1. Rh$_{3}$In$_{2}$Se$_{2}$ (R$\bar{3}$m): r2SCAN reflectance (450 nm) 40 %, reflectance (550 nm) 46 %, reflectance (633 nm) 48 %, reflectance (650 nm) 50 %
2. Y$_{2}$Co$_{3}$Al$_{14}$ (P6$_{3}$/mmc): r2SCAN reflectance (450 nm) 57 %, reflectance (550 nm) 57 %, reflectance (633 nm) 59 %, reflectance (650 nm) 60 %
3. Fe4CoSiB2 (I4/mcm): r2SCAN reflectance (450 nm) 51 %, reflectance (550 nm) 52 %, reflectance (633 nm) 51 %, reflectance (650 nm) 51 %
4. Ca$_{3}$YMg$_{4}$ (P4/mmm): r2SCAN reflectance (450 nm) 52 %, reflectance (550 nm) 53 %, reflectance (633 nm) 58 %, reflectance (650 nm) 58 %
5. Y$_{4}$N$_{3}$S (P6$_{3}$/mmc): r2SCAN reflectance (450 nm) 18 %, reflectance (550 nm) 8 %, reflectance (633 nm) 21 %, reflectance (650 nm) 29 %
6. SrCa$_{8}$Ir$_{2}$ (C2/m): r2SCAN reflectance (450 nm) 48 %, reflectance (550 nm) 51 %, reflectance (633 nm) 55 %, reflectance (650 nm) 56 %
7. VCoNi$_{2}$ (I$\bar{4}$m2): r2SCAN reflectance (450 nm) 72 %, reflectance (550 nm) 65 %, reflectance (633 nm) 65 %, reflectance (650 nm) 66 %
8. Ag1 Al2 Pt1 Ti2 (P-6m2): r2SCAN reflectance (450 nm) 45 %, reflectance (550 nm) 52 %, reflectance (633 nm) 54 %, reflectance (650 nm) 54 %
9. LiLaBi$_{2}$ (P4/nmm): r2SCAN+rVV10 reflectance (450 nm) 43 %, reflectance (550 nm) 43 %, reflectance (633 nm) 40 %, reflectance (650 nm) 40 %
10. Sc$_{6}$Bi$_{2}$Sb$_{3}$Te (C2/m): r2SCAN+rVV10 reflectance (450 nm) 44 %, reflectance (550 nm) 43 %, reflectance (633 nm) 42 %, reflectance (650 nm) 42 %
11. ordered YIn$_{1.5}$Al$_{1.5}$ (Pmmm): r2SCAN reflectance (450 nm) 68 %, reflectance (550 nm) 71 %, reflectance (633 nm) 67 %, reflectance (650 nm) 67 %
12. Sc$_{2}$FeIr$_{5}$B$_{2}$ (P4/mbm): r2SCAN reflectance (450 nm) 52 %, reflectance (550 nm) 54 %, reflectance (633 nm) 53 %, reflectance (650 nm) 53 %
13. LaY$_{2}$Mg$_{3}$Ir$_{2}$Pd (Amm2): r2SCAN reflectance (450 nm) 56 %, reflectance (550 nm) 54 %, reflectance (633 nm) 58 %, reflectance (650 nm) 58 %
14. YPtGa6 (P4/mmm): r2SCAN reflectance (450 nm) 59 %, reflectance (550 nm) 61 %, reflectance (633 nm) 60 %, reflectance (650 nm) 60 %
15. Ni2PdGa3 (P4/mmm): r2SCAN reflectance (450 nm) 44 %, reflectance (550 nm) 44 %, reflectance (633 nm) 39 %, reflectance (650 nm) 39 %
16. Ca$_{2}$PtCu (Amm2): r2SCAN reflectance (450 nm) 49 %, reflectance (550 nm) 50 %, reflectance (633 nm) 49 %, reflectance (650 nm) 49 %